Simulation summary

HSE run on 3R-molybdenum disulfide, hydrogen at the sulfur position, Wyckoff 3a site, 3-fold coordinated by Mo, mean neighbour distance 2.40 Å (remark: this method missed its lab check on levels) finished: zero-phonon line (ZPL) for electron capture at q = 0 = 0.73 eV, relaxation energy E_rel (electron capture, initial charge 0) = 0.09 eV, ⟨ħω⟩ (e⁻ capture, initial q = 0) = 44 meV, Huang–Rhys factor (lower bound) for electron capture in the 0 charge state = 2.0, classical barrier height Eb for radiationless electron capture at defect charge 0 = 1.17 eV, photoluminescence peak energy for radiative recombination of a conduction-band electron with the defect in charge state 0 = 0.64 eV
ωB97X-D3(BJ) run on transition state for conversion of Si(CH3)4 and HCl into SiCl(CH3)3 and CH4 by homogeneous vapor-phase protonolysis, on the S = 0 spin surface finished: imaginary frequency magnitude = 312 cm⁻¹, additional inter-reactant Si–H bond distance = 1.85 Å, Mayer bond order of the extra silicon–hydrogen bond connecting the two reactant fragments = 0.17, overall charge on the first reactant's atoms by Hirshfeld (stockholder) partitioning = 0.36 e
HSE06 on r2SCAN geometries run on amorphous indium zinc oxide with an atomic In:Zn ratio of 1:1, In atom (bonded to 5 O and 1 H; to 6 O without the defect; 2.15 Å from the defect) at an O vacancy holding two H (charge +2; as one H on metal and a hydroxyl; the missing O was bonded to 3 In and 1 Zn; nearest metals Zn at 1.9 Å, In at 2.2 Å, In at 2.2 Å, In at 2.7 Å and Zn at 3.3 Å) (remark: such values missed their lab check, which had only other elements; a learned potential made the glass; the structure isn't a minimum in HSE06) finished: ¹¹⁵In nuclear quadrupole coupling constant (C_Q) = -144 MHz
BEEF-vdW on rev-vdW-DF2 geometries run on TiO2(101) (anatase, clean surface), ordered monolayer of the alcohol C12H26O (R-OH → RO* + H*, R = dodecyl, H* on a surface anion), 5.17 molecules per square nanometre, with 2 in the computational cell (remark: not checked against measurements; protons moved, so the layer isn't quite the equation's product) finished: per-molecule reaction energy ΔEr (from the uncoated surface and gaseous reactant, ΔEr < 0 favorable) = -1.38 eV
r2SCAN+rVV10 run on clean TiN(100) surface, reaction MoO2Cl2 → MoO2Cl2* (between the inhibitors) at a full inhibitor layer of 1-hexyne (bound by BuCCH → C6H9* + ½ H2; 5.6 per nm²), less one molecule per cell,, cell footprint 1.78 nm² (remark: not checked against measurements) finished: E(adsorbed products) − E(separated reactants) = -4.70 eV
r2SCAN+rVV10//rev-vdW-DF2 run on AlH2F* dissociation to AlHF* + H* on the NiAl(110) surface exposing both Al and Ni (remark: this method puts whole depositions too far uphill) finished: energy of reaction with all species adsorbed separately = -0.22 eV
transition-state theory on rev-vdW-DF2//r2SCAN+rVV10 run on amorphous Si3N4, surface groups: 4.3 NH2/nm² + 4.3 NH/nm², reaction N-H* + HfCl4 → N-HfCl3* + HCl at a full inhibitor layer of butyltrihydroxysilane (bound by Si(nBu)(OH)3 + NH2* → SiC4H11O3* + NH3; 3.4 per nm²), A = 1.16 nm², P = 10 Pa (remark: not checked against measurements; an unconfirmed saddle; its edge-sharing tetrahedra may be unusually reactive; one patch of a glass that a learned potential made; the separated products may be too high; the slab has a lower form; with estimated vibrations) finished: log10 of the net rate per site in s⁻¹ at 150 °C, for this reaction in the absence of competing ones = -20.1, log10 of the net rate per site in s⁻¹ at 250 °C, for this reaction in the absence of competing ones = -16.6, log10 of the net rate per site in s⁻¹ at 350 °C, for this reaction in the absence of competing ones = -14.2
harmonic transition-state theory on rev-vdW-DF2 run on the reaction CH2CCH* → CHCCH* + H* on Mo(110) (remark: this method missed its lab check on barriers) finished: log10(kf/s⁻¹) at 200 °C = 7.1, log10(kf/s⁻¹) at 300 °C = 8.1, log10(kf/s⁻¹) at 400 °C = 8.8, log10 of the site-normalized backward rate constant in s⁻¹ at unit coverages, 300 °C = 4.3